DFT results

* KCdSbBr₃Cl₃ in #1: SCAN+rVV10 (remark: doubtful: it includes the strain energy of another functional's geometry) E_mix (ref. KCdSbCl₆ and KCdSbBr₆, both P312) -2.105 meV per atom